YZnInSe3 (Cmcm) was studied in r2SCAN+rVV10 shifted to the HSE06 gap, where its refractive index at long wavelengths equals 2.79, its electronic permittivity equals 7.79, its refractive index at 589 nm equals 3.12, its birefringence at long wavelengths equals 0.058, its birefringence at 589 nm equals 0.134 and its onset of direct absorption at 1 per μm equals 2.38 eV.

KIrAsO6 (P312) was studied in r2SCAN shifted to the HSE06 gap, where its refractive index at long wavelengths equals 2.31, its electronic permittivity equals 5.33, its refractive index at 589 nm equals 2.42, its birefringence at long wavelengths equals 0.581, its birefringence at 589 nm equals 0.722 and its onset of direct absorption at 1 per μm equals 1.60 eV.

Within r2SCAN shifted to the HSE06 gap, Sr3MgPtO6 (R-3c) is found to have a refractive index at long wavelengths of 2.00, an electronic permittivity of 4.02, a refractive index at 589 nm of 2.05, a birefringence at long wavelengths of 0.064, a birefringence at 589 nm of 0.072 and a Abbe number of 32.

Within r2SCAN+rVV10 shifted to the HSE06 gap, C14H11N3O5 (P-1) is found to have a refractive index at long wavelengths of 1.86, an electronic permittivity of 3.47, a refractive index at 589 nm of 2.01, a birefringence at long wavelengths of 0.444, a birefringence at 589 nm of 0.652 and a Abbe number of 5.1.

orthorhombic BaLiS3Sc (No. 63) was studied in r2SCAN shifted to the HSE06 gap, where its refractive index at long wavelengths equals 2.36, its electronic permittivity equals 5.55, its refractive index at 589 nm equals 2.50, its birefringence at long wavelengths equals 0.077, its birefringence at 589 nm equals 0.112 and its onset of direct absorption at 1 per μm equals 2.98 eV.

Rb2Ca2BiP (P4mm) was studied in r2SCAN shifted to the HSE06 gap+SOC, where its refractive index at long wavelengths equals 2.50, its electronic permittivity equals 6.25, its refractive index at 589 nm equals 3.08, its birefringence at long wavelengths equals 0.004, its birefringence at 589 nm equals 0.232 and its onset of direct absorption at 1 per μm equals 1.59 eV.

Within r2SCAN shifted to the HSE06 gap, tetragonal LaLi2NpO2Se2 (No. 99) is found to have a refractive index at long wavelengths of 2.28, an electronic permittivity of 5.22, a refractive index at 589 nm of 2.42, a birefringence at long wavelengths of 0.035, a birefringence at 589 nm of 0.002 and an onset of direct absorption at 1 per μm of 2.51 eV.

orthorhombic AgBaPmTe3 (No. 63) was studied in r2SCAN+rVV10 shifted to the HSE06 gap, where its refractive index at long wavelengths equals 2.84, its electronic permittivity equals 8.04, its refractive index at 589 nm equals 3.25, its birefringence at long wavelengths equals 0.071, its birefringence at 589 nm equals 0.033 and its onset of direct absorption at 1 per μm equals 1.70 eV.

Within r2SCAN+rVV10 shifted to the HSE06 gap, C13H12ClNO3S (P-1) is found to have a refractive index at long wavelengths of 1.76, an electronic permittivity of 3.11, a refractive index at 589 nm of 1.81, a birefringence at long wavelengths of 0.226, a birefringence at 589 nm of 0.245 and a Abbe number of 23.

Within r2SCAN shifted to the HSE06 gap, rhombohedral Ca4Ce3N8Np (No. 166) is found to have a refractive index at long wavelengths of 2.73, an electronic permittivity of 7.44, a refractive index at 589 nm of 3.20, a birefringence at long wavelengths of 0.284, a birefringence at 589 nm of 0.987 and an onset of direct absorption at 1 per μm of 1.83 eV.

rhombohedral BiCl8TlZn2 (No. 148) was studied in r2SCAN shifted to the HSE06 gap+SOC, where its refractive index at long wavelengths equals 2.00, its electronic permittivity equals 4.00, its refractive index at 589 nm equals 2.08, its birefringence at long wavelengths equals 0.011, its birefringence at 589 nm equals 0.014 and its Abbe number equals 16.

Within r2SCAN+U+rVV10 shifted to the HSE06 gap, triclinic Fe2I8Rb3 (No. 1) is found to have a refractive index at long wavelengths of 1.94, an electronic permittivity of 3.78, a refractive index at 589 nm of 2.15, a birefringence at long wavelengths of 0.024, a birefringence at 589 nm of 0.122 and an onset of direct absorption at 1 per μm of 1.81 eV.